crystal, space group, case, functional, enthalpy relative to the I4mm structure [meV/atom]
AgAlO2, Pna21, at 8 GPa, r2SCAN+D3(BJ), -794.4